Computed values

We ran r²SCAN+U on MgNiO2 (space group R-3m) and found that its mean linear thermal expansion at 300 K in the full quasi-harmonic approximation by r2SCAN+U is 10.4 10⁻⁶/K and its share of the positive part of the expansion at 300 K that modes with a negative Grüneisen parameter cancel, by r2SCAN+U is 0.00 %.
When MoBO4 (space group I41/amd) is calculated with r²SCAN+U, the mean linear thermal expansion at 300 K in the full quasi-harmonic approximation by r2SCAN+U is 3.1 10⁻⁶/K, the share of the positive part of the expansion at 300 K that modes with a negative Grüneisen parameter cancel, by r2SCAN+U is 11 % and the thermoelastic relaxation strength at 300 K by r2SCAN+U is 2.21 parts per thousand.